First-principles data

Within DFT (PBEsol), Nb2GaP [R-3m] (on the lattice of Zr2GaP) is found to have a density of states within about 0.2 eV of the Fermi level of 0.675 states/eV per atom, a mean Fermi velocity of 3.681 10⁵ m/s, a Drude plasma energy (mean over directions) of 4.129 eV, a Drude plasma energy (in the basal plane) of 4.078 eV, a Drude plasma energy (along c) of 4.229 eV and a resistivity times mean free path, ρλ (mean over directions) of 11.74 10⁻¹⁶ Ω m².
half-Heusler NbRuSb (-2.4% biaxial strain parallel to (001)) was studied in HSE06 hybrid DFT, where its computed smallest direct gap equals 2.174 eV.